Calculated properties

lead vanadium oxide (Pb2VO4) (space group No. 139) by r²SCAN → lattice constant a 3.800 angstrom, cell length c 13.11 angstrom, mass per unit volume 9.286 g/cm3, mean NN distance 2.122 angstrom, average bond length from Pb to its 9 closest atoms 2.698 angstrom
GeBi2Te4 (space group No. 166), W_{Bi}, 1 in 8 by mBEEF → net spin magnetisation per cell 3 Bohr magnetons, largest single-site spin moment (m_max) 2.008 Bohr magnetons
LiNbWO6 (space group P-421m), (100) surface, 9.4 Å film by sX-LDA → calculated minimum vertical band gap 4.202 eV
PbSn2Se2Te (space group No. 4) by SCAN+rVV10 → calculated largest gap near E_F 0.933 eV, calculated HOMO-LUMO energy gap ΔE_HL 0.933 eV
PbSn2Te3 (space group Immm), (010) surface, 6.3 Å film by HSE → valence band maximum below the vacuum level 4.33 eV
La-Pt-Al-Sn compound La2Pt3Al4Sn (space group No. 115), Ge_{Sn}, 1 in 4 by r²SCAN → lattice constant a 4.378 angstrom, cell length c 10.55 angstrom, mean dopant–neighbour distance over the 4 closest atoms 2.566 angstrom, relative change in volume per atom -0.858 %
La-Sc-Al compound LaScAl2 (space group No. 123) by AM05 → mean density of states in a window of roughly ±0.4 eV centred on E_F 0.593 states/eV per atom
Nb-Fe compound Nb2Fe (space group No. 139), (100)-oriented surface, 6.2 Å film by r²SCAN → work function 3.89 eV